Simulation summary

According to PBEsol, Cu3Zn2Sb (space group P-3m1) has an E_form of 0.08 eV atom⁻¹.